DFT results

Q: What does HSE06 hybrid DFT give for a Cu-for-Ti substitution in anatase O2Ti (charge 0, spin 3/2, about C2v symmetry, nucleus: Cu with 6 O at 1.96 to 2.02 Å, part of the defect and with the most spin) (remark: transition-metal guests' couplings missed their lab check; a lower, rearranged state exists; much of the isotropic part may be the PAW potential's error; the orbital term is left out, and may be large)?
A: The copper-63 hyperfine interaction along the principal axis of weakest coupling is -193 MHz, the intermediate-magnitude principal value of the ⁶³Cu hyperfine tensor is -197 MHz, the ⁶³Cu principal hyperfine coupling constant (largest in magnitude) is -205 MHz and the ⁶³Cu Fermi contact term due to core polarisation is -112 MHz.

Q: What does HSE06 hybrid DFT give for an Al-for-Si substitution next to the Cu interstitial in quartz (O2Si) in P3221 (charge -1, spin 1/2, about C2 symmetry, nucleus: Cu with 2 O at 2.07 Å and 1 Si at 2.30 Å, part of the defect and with the most spin) (remark: transition-metal guests' couplings missed their lab check; this charge is never the stable one; much of the isotropic part may be the PAW potential's error; the orbital term is left out, and may be large)?
A: The copper-63 hyperfine interaction along the principal axis of weakest coupling is 3129 MHz, the intermediate-magnitude principal value of the ⁶³Cu hyperfine tensor is 3140 MHz, the ⁶³Cu principal hyperfine coupling constant (largest in magnitude) is 3261 MHz and the ⁶³Cu Fermi contact term due to core polarisation is 22.9 MHz.

Q: What does HSE06 hybrid DFT give for a Cu-for-Hf substitution in ordered Hf0.5Zr0.5O2 in Pc (polar orthorhombic phase, Hf and Zr in alternate (001) planes, charge 0, spin 3/2, about C1 symmetry, nucleus: Cu with 6 O at 1.96 to 2.17 Å, part of the defect and with the most spin) (remark: transition-metal guests' couplings missed their lab check; a lower, rearranged state exists; much of the isotropic part may be the PAW potential's error; the orbital term is left out, and may be large)?
A: The copper-63 hyperfine interaction along the principal axis of weakest coupling is -180 MHz, the intermediate-magnitude principal value of the ⁶³Cu hyperfine tensor is -214 MHz, the ⁶³Cu principal hyperfine coupling constant (largest in magnitude) is -236 MHz and the ⁶³Cu Fermi contact term due to core polarisation is -106 MHz.

Q: What does HSE06 hybrid DFT give for Cu on Ga's site in beta-Ga2O3 in C2/m (charge +1, spin 3/2, on the Ga site with 6 O at a mean 2.00 Å, about Cs symmetry, nucleus: Cu with 6 O at 1.94 to 2.03 Å, part of the defect and with the most spin) (remark: transition-metal guests' couplings missed their lab check; much of the isotropic part may be the PAW potential's error; the orbital term is left out, and may be large)?
A: The copper-63 hyperfine interaction along the principal axis of weakest coupling is -197 MHz, the intermediate-magnitude principal value of the ⁶³Cu hyperfine tensor is -199 MHz, the ⁶³Cu principal hyperfine coupling constant (largest in magnitude) is -227 MHz and the ⁶³Cu Fermi contact term due to core polarisation is -111 MHz.